Calculated properties

r2SCAN run on δ-elemental chromium, temp. 300 K finished: 50% thermal conductivity accumulation frequency at 100 nm grain size = 186 cm⁻¹, 90% thermal conductivity accumulation frequency at 100 nm grain size = 277 cm⁻¹
r2SCAN+rVV10 run on CsTlY2S4 (P-6m2, no. 187), temp. 300 K finished: 50% thermal conductivity accumulation frequency at 100 nm grain size = 97 cm⁻¹, 90% thermal conductivity accumulation frequency at 100 nm grain size = 158 cm⁻¹
r2SCAN run on BaHfN2 (P4/nmm), at 600 K finished: 50% thermal conductivity accumulation frequency at 100 nm grain size = 95 cm⁻¹, 90% thermal conductivity accumulation frequency at 100 nm grain size = 489 cm⁻¹
r2SCAN+rVV10 run on grumiplucite (Bi2HgS4) (C2/m), at 300 K finished: 50% thermal conductivity accumulation frequency at 100 nm grain size = 31 cm⁻¹, 90% thermal conductivity accumulation frequency at 100 nm grain size = 122 cm⁻¹
r2SCAN run on ScSe2 (C2/m), at 600 K finished: 50% thermal conductivity accumulation frequency at 100 nm grain size = 65 cm⁻¹, 90% thermal conductivity accumulation frequency at 100 nm grain size = 138 cm⁻¹
r2SCAN run on La2Pd2AsPO2 (P4mm, no. 99), temp. 300 K finished: 50% thermal conductivity accumulation frequency at 100 nm grain size = 75 cm⁻¹, 90% thermal conductivity accumulation frequency at 100 nm grain size = 344 cm⁻¹
r2SCAN run on Sr2LaTaN4 (Pmn21, no. 31), temp. 300 K finished: 50% thermal conductivity accumulation frequency at 100 nm grain size = 64 cm⁻¹, 90% thermal conductivity accumulation frequency at 100 nm grain size = 142 cm⁻¹
r2SCAN+U run on MnCrSnO6 (P42nm, no. 102), temp. 600 K finished: 50% thermal conductivity accumulation frequency at 100 nm grain size = 113 cm⁻¹, 90% thermal conductivity accumulation frequency at 100 nm grain size = 297 cm⁻¹
r2SCAN+rVV10 run on Rb2CoS2 (Ibam, no. 72), temp. 300 K finished: 50% thermal conductivity accumulation frequency at 100 nm grain size = 41 cm⁻¹, 90% thermal conductivity accumulation frequency at 100 nm grain size = 121 cm⁻¹
r2SCAN run on Ba2SrF6 (Immm, no. 71), temp. 300 K finished: 50% thermal conductivity accumulation frequency at 100 nm grain size = 63 cm⁻¹, 90% thermal conductivity accumulation frequency at 100 nm grain size = 169 cm⁻¹
r2SCAN+U run on SrCo3(PO4)3 (Imma, no. 74), temp. 300 K finished: 50% thermal conductivity accumulation frequency at 100 nm grain size = 80 cm⁻¹, 90% thermal conductivity accumulation frequency at 100 nm grain size = 237 cm⁻¹
r2SCAN run on TiFeCoAl (F-43m, no. 216), temp. 300 K finished: 50% thermal conductivity accumulation frequency at 100 nm grain size = 202 cm⁻¹, 90% thermal conductivity accumulation frequency at 100 nm grain size = 287 cm⁻¹
r2SCAN run on Er2SiO4S (Cmce, no. 64), temp. 600 K finished: 50% thermal conductivity accumulation frequency at 100 nm grain size = 59 cm⁻¹, 90% thermal conductivity accumulation frequency at 100 nm grain size = 299 cm⁻¹
r2SCAN run on Ba2PtZrO6 (Fm-3m), at 300 K finished: 50% thermal conductivity accumulation frequency at 100 nm grain size = 91 cm⁻¹, 90% thermal conductivity accumulation frequency at 100 nm grain size = 277 cm⁻¹
r2SCAN run on Y3AlO6 (R-3, no. 148), temp. 600 K finished: 50% thermal conductivity accumulation frequency at 100 nm grain size = 80 cm⁻¹, 90% thermal conductivity accumulation frequency at 100 nm grain size = 208 cm⁻¹
r2SCAN+rVV10 run on A7 P (R-3m), at 600 K finished: 50% thermal conductivity accumulation frequency at 100 nm grain size = 153 cm⁻¹, 90% thermal conductivity accumulation frequency at 100 nm grain size = 300 cm⁻¹
r2SCAN+rVV10 run on La2Te4SeS (Amm2), at 300 K finished: 50% thermal conductivity accumulation frequency at 100 nm grain size = 73 cm⁻¹, 90% thermal conductivity accumulation frequency at 100 nm grain size = 123 cm⁻¹
r2SCAN run on LaMnSbO (P4/nmm, no. 129), temp. 600 K finished: 50% thermal conductivity accumulation frequency at 100 nm grain size = 63 cm⁻¹, 90% thermal conductivity accumulation frequency at 100 nm grain size = 291 cm⁻¹
r2SCAN run on yttrium(III) fluoride (P63/m, no. 176), temp. 600 K finished: 50% thermal conductivity accumulation frequency at 100 nm grain size = 88 cm⁻¹, 90% thermal conductivity accumulation frequency at 100 nm grain size = 239 cm⁻¹
r2SCAN run on Sr2ZnN2 (I4/mmm, no. 139), temp. 600 K finished: 50% thermal conductivity accumulation frequency at 100 nm grain size = 88 cm⁻¹, 90% thermal conductivity accumulation frequency at 100 nm grain size = 195 cm⁻¹
r2SCAN run on pabstite (BaSnSi3O9), temp. 300 K finished: 50% thermal conductivity accumulation frequency at 100 nm grain size = 81 cm⁻¹, 90% thermal conductivity accumulation frequency at 100 nm grain size = 308 cm⁻¹
r2SCAN run on Nb4N5 (I4/m, no. 87), temp. 300 K finished: 50% thermal conductivity accumulation frequency at 100 nm grain size = 134 cm⁻¹, 90% thermal conductivity accumulation frequency at 100 nm grain size = 226 cm⁻¹
r2SCAN run on NaBeAs (P63/mmc, no. 194), temp. 300 K finished: 50% thermal conductivity accumulation frequency at 100 nm grain size = 115 cm⁻¹, 90% thermal conductivity accumulation frequency at 100 nm grain size = 349 cm⁻¹
r2SCAN+U run on CoSb2O6 (P-31m), at 600 K finished: 50% thermal conductivity accumulation frequency at 100 nm grain size = 98 cm⁻¹, 90% thermal conductivity accumulation frequency at 100 nm grain size = 338 cm⁻¹